La₂FeSi₄ (Amm2) by r²SCAN -> calculated density 5.01 g/cm^3, signed distance to the hull of all other phases (positive above) 114 meV per atom, cohesive energy per atom 4.98 eV/atom, total DOS at the Fermi energy 0.47 per eV per atom
WOI₂ (Pmmn) by HSE06+D3 -> cell volume per atom 26.7 Å³/atom
SrTiF₆ (P2/c) by r²SCAN -> cell volume per atom 14.0 Å³/atom
CdMn₃S₄ (P3m1) by r²SCAN+rVV10 -> maximum on-site magnetic moment 4.15 μ_B, magnetization 0.00 T, energy of the lowest non-ferromagnetic order relative to the ferromagnetic state -147 meV per magnetic atom
Cu₃FeGaRh₃O₉ (P3m1) by r²SCAN+U -> energy gain of the lowest magnetic state found (collinear or noncollinear) over the trial's own order 26.6 meV per magnetic atom, energy gain of noncollinear order at fixed geometry 26.1 meV per magnetic atom, relative spin angle θ for the closest neighbors that are not collinear 120 deg, E(lowest collinear) − E(noncollinear) 22.1 meV per magnetic atom, energy gain of noncoplanar order over the lowest coplanar or collinear state 0.0 meV per magnetic atom, magnetization allowing for noncollinear spins 0.00 T
BiPtIr₂O₆ (Cmmm) by r²SCAN -> formation enthalpy -0.87 eV/atom
CuHfO₃ (Cc) by r²SCAN -> cell volume per atom 11.4 Å³/atom
TiNb2O4 (P1) by r²SCAN+U -> formation enthalpy -2.68 eV/atom
CaCuSF (P4/nmm) by r²SCAN -> bulk modulus 83 GPa
Li₆LaAs₃ (R3m) by r²SCANh -> formation enthalpy -1.04 eV/atom
V2NiCu (Ama2) by r²SCAN -> formation enthalpy 0.02 eV/atom
Ga3Ge2 (R-3m) by r²SCAN -> formation enthalpy 0.05 eV/atom
Y₂PtO₅ (Pnma) by r²SCAN -> formation enthalpy -2.53 eV/atom
GdFe5Al4 (Pmmm), (112) surface by r²SCAN (remark: perhaps lowered by a distortion) -> surface energy per unit area 1.34 J/m^2
LaMgNiN₃ (Pmmn) by r²SCAN -> formation enthalpy -0.49 eV/atom
YGaO₂ (P3m1) by r²SCAN -> calculated density 5.53 g/cm^3, signed distance to the hull of all other phases (positive above) 87 meV per atom, total DOS at the Fermi energy 0.06 per eV per atom